First-principles data

Formula & Symmetry & Case & Functional & Remark & log₁₀ of the permeability Φ (atoms m⁻¹ s⁻¹) at 100 °C & log₁₀ of the permeability Φ (atoms m⁻¹ s⁻¹) at 400 °C & log₁₀ of the permeability Φ (atoms m⁻¹ s⁻¹) at 800 °C \\
\hline
WN & Pm-3m & O migration by the interstitial mechanism, at rest O takes a site of N and pushes that atom out, under 1 bar each of H2O and H2, as if the solution stayed dilute and no compound formed & r²SCAN + harmonic transition-state theory & not checked against measurements; the lowest interstitial has a host atom off its site, which may take a high barrier to reach; in the undisturbed crystal it would dissolve less, bind to vacancies much more strongly and perhaps move faster; one hop wasn't confirmed by a DFT saddle, so a barrier may be higher; a lower path may have been missed; reaching this path from the most stable site may cost more & -61.2 & -24.9 & -7.9 \\